Calculated properties

PBE+D3(BJ) run on InGa₃Se₂S₂ (P3m1), +1% [112̄0] uniaxial strain finished: harmonic average of the effective mass of holes over crystal directions = 0.281 m_0, E(ε) − E(0) = 0.545 meV per atom, uniaxial stress (tension positive) = 0.789 GPa
EAM (force field) run on B11 TiAg (P4/nmm), +2.25% [001] uniaxial strain finished: E(ε) − E(0) = 1.242 meV per atom, uniaxial stress (tension positive) = 1.022 GPa
MACE-MPA-0 (machine-learned potential) run on B1 InN, with the lattice vectors of ScN finished: Hill-averaged shear modulus GH = 139.1 GPa, aggregate Young's modulus Y (VRH) = 364.6 GPa, elastic stiffness constant C11 = 524.5 GPa, elastic stiffness constant C12 = 218.9 GPa, elastic stiffness constant C44 = 130.7 GPa, Poisson's ratio (Voigt–Reuss–Hill average) = 0.311
SCAN run on Pb3HfTi2O9 (Pmm2) (remark: doubtful) finished: harmonic average of the effective mass of holes over crystal directions = 0.521 m_0